First-principles data

According to mBEEF, MoAs in Cmcm has a volume of 16.1 Å³ per atom.

At the DFT (LDA) level, PtAu2 in P-3m1 shows a volume of 16.1 Å³ per atom.